SrHgBe2F8 (space group C2/m); r2SCAN; magnitude of CQ(Hg) 189 MHz; max. NQR freq. (Hg) 101 MHz
La6CoRu2Au (space group R3); r2SCAN; magnitude of CQ(Au) 289 MHz; max. NQR freq. (Au) 144 MHz
Sr2IrZn3Ga4 (space group P-4m2); r2SCAN; magnitude of CQ(Ir) 143 MHz; max. NQR freq. (Ir) 71.3 MHz
Ca8PdAu2 (space group C2/m); r2SCAN; magnitude of CQ(Au) 40.5 MHz; max. NQR freq. (Au) 20.4 MHz
BaAu2In2 (space group C2/m); r2SCAN; magnitude of CQ(Au) 273 MHz; max. NQR freq. (Au) 149 MHz
Ti3Ir2Ga3 (space group P-62m); r2SCAN; magnitude of CQ(Ir) 195 MHz; max. NQR freq. (Ir) 97.4 MHz
CaAuZn2Si (space group I4mm); r2SCAN; magnitude of CQ(Au) 273 MHz; max. NQR freq. (Au) 137 MHz
Zn2AuInS4 (space group I-42m); r2SCAN; magnitude of CQ(Au) 35.3 MHz; max. NQR freq. (Au) 17.6 MHz
CsAcHgSe3 (space group Cmcm); r2SCAN+rVV10; magnitude of CQ(Hg) 214 MHz; max. NQR freq. (Hg) 108 MHz
Mg2IrZn (space group Cmcm); r2SCAN; magnitude of CQ(Ir) 189 MHz; max. NQR freq. (Ir) 101 MHz
KAu2AsS4 (space group I222); r2SCAN+rVV10; magnitude of CQ(Au) 613 MHz; max. NQR freq. (Au) 308 MHz
MgAuGa3 (space group P2_1/m); r2SCAN; magnitude of CQ(Au) 169 MHz; max. NQR freq. (Au) 85.0 MHz